r2SCAN gives Pb4SnSe2Te3 in #107 a conduction-band effective mass of 1.21 m_0.
LDA gives Zr2Ti3N5 in #71 (remark: doubtful: it includes the strain energy of another functional's geometry) a ΔH_f of -2.18 eV/atom.
HSE06 predicts that a neutral germanium vacancy (site 3 of 3) in Sn2Ge3SSe4 in #8 (30-atom host supercell) has a calculated electronic gap between occupied and empty levels of 0.000 eV.
PBEsol predicts that Ta2Ti2Cu3 in #156 has a bulk elastic modulus of 173 GPa.